compound  space group  system  functional  ionization energy [eV]
digallium trisulfide  Imm2  (100)-oriented surface, 12.6-Å-thick slab  LDA  6.14